Computed values

compound, space group, functional, result
Ti3VGa2, Cmmm, r²SCAN, magnetic moment at the V site 1.55 Bohr magnetons
Fr₂GdI₆K, Fm3̄m, r²SCAN+rVV10, magnetic moment at the Gd site 7.00 Bohr magnetons
Cm₂Sb, I4/mmm, r²SCAN+rVV10, magnetic moment at the Sb site -0.11 Bohr magnetons
CrNbPt₆, P4/mmm, r²SCAN, magnetic moment at the Nb site 0.10 Bohr magnetons; magnetic moment at the Cr site 3.45 Bohr magnetons
As₂BeMnRb, I4̄m2, r²SCAN, magnetic moment at the Mn site 3.70 Bohr magnetons; magnetic moment at the As site -0.07 Bohr magnetons
Ag₂F₈Ta, C2/m, r²SCAN+rVV10, magnetic moment at the Ag site 0.31 Bohr magnetons
KLiNpBr5, C2/c, r²SCAN+rVV10, magnetic moment at the Np site 3.76 Bohr magnetons
MnIn2PuO8, Cmmm, r²SCAN, magnetic moment at the Mn site 2.48 Bohr magnetons; magnetic moment at the Pu site 2.18 Bohr magnetons